First-principles data

We ran r2SCAN on GaB$_3$P$_3$Sb (space group Cm) and found that its mean B-site bond distance (CN = 4) is 2.097 Å.
When In3BSbPAs2 (space group Cm) is calculated with r2SCAN, the mean B-site bond distance (CN = 4) is 2.216 Å.
We ran r2SCAN on GaB$_3$As$_2$BiSb (space group Cm) and found that its mean B-site bond distance (CN = 4) is 2.266 Å.
We ran PBEsol on Cu$_2$B$_2$Te$_3$S (space group C2) and found that its mean B-site bond distance (CN = 4) is 2.201 Å.
When In$_3$BP$_2$Sb$_2$ (space group Cm) is calculated with r2SCAN, the mean B-site bond distance (CN = 4) is 2.294 Å.
We ran r2SCAN on In$_2$BAlSb$_4$ (space group Pm) and found that its mean B-site bond distance (CN = 4) is 2.452 Å.